Calculated properties

compound  space group  case  functional  remark  result
CoSi2  Fm-3m  cleavage on the (100) plane, fluorite-type structure, cut between atomic planes 1.33 Å apart, with Co outermost on one side and Si on the other  r²SCAN+rVV10 on r²SCAN geometries  not checked against measurements; r2SCAN probably overstates the clean faces' magnetism  work of cleavage into two relaxed (1×1) surfaces 5.71 J m-2; rigid W_sep (both faces together, unrelaxed) 5.75 J m-2; peak cohesive stress in unrelaxed cleavage, approximated by the stress at r2SCAN's peak-stress opening 31.9 GPa
π-Mg₃FeAl₉Si₅  -  structure optimized with r2SCAN  LAK  -  ρ₀λ product along a (constant mean free path approximation) 30.5 ×10⁻¹⁶ Ω m²; ρ₀λ product along c (constant mean free path approximation) 31.8 ×10⁻¹⁶ Ω m²; ρλ product (constant mean free path, from the direction-averaged conductivity) 30.9 ×10⁻¹⁶ Ω m²
neutral Rh atom interacting with a neutral Pd atom in vacuum  -  lowest-energy state found, separate α and β spatial orbitals  scalar-relativistic CCSD(T)  unlike r2SCAN's  N_α − N_β at R = 0.7 Å 3; N_α − N_β at R = 0.8 Å 3; N_α − N_β at R = 1.6 Å 1
gas-phase unimolecular decomposition of the TiCl₂(NH₂) cation to TiCl(NH₂) + Cl⁺  -  -  ωB97M-V//ωB97X-D3(BJ)  not checked against measurements  dissociation energy at 0 K 9.50 eV
a-InGaZnO₄ at a low density of 4.75 g/cm³  -  O atom (bonded to 3 In; 3.95 Å from the defect) at interstitial H (charge -1; as a hydroxyl; nearest metals Ga at 2.5 Å, Zn at 2.5 Å, Ga at 2.9 Å, Zn at 2.9 Å and Zn at 3.2 Å)  r²SCAN  such values missed their lab check; a learned potential made the glass; metals trap two of the electrons, and in HSE06 such forms are almost never as stable as charge +1; includes a lasting rearrangement of the glass  nuclear quadrupole coupling constant C_Q of ¹⁷O -5.01 MHz; asymmetry η_Q of the quadrupole coupling tensor 0.81
amorphous In-Ga-Zn oxide (In:Ga:Zn = 3:1:2)  -  In atom (bonded to 5 O at 2.02 to 2.23 Å), defect-free, quenched sample 3  r²SCAN with semicore states  such values missed their lab check, which had only other elements; a learned potential made the glass  ¹¹⁵In nuclear quadrupole coupling constant (C_Q) -202 MHz
gas-phase dissociative electron attachment e⁻ + Mo(cod)(CO)2 → Mo(cod)(CO)⁻ + CO  -  cod: 1,5-cyclooctadiene  ωB97M-V//ωB97X-D3(BJ)  not checked against measurements  thermochemical threshold at 0 K 0.90 eV
polar orthorhombic (Pca21) Hf₀.₅Zr₀.₅O₂ with Al on 6.25% of the cation sites and compensating vacancies on 1.56% of the O sites  -  (111) thin film, -1% epitaxial strain, one Hf₁₅Zr₁₅Al₂O₆₃ SQS supercell, lowest unconstrained path found for ferroelectric switching of 32 f.u.  r²SCAN+rVV10  -  V‡ per cation site 33.46 Å3; computed bandgap (at the transition state) 4.02 eV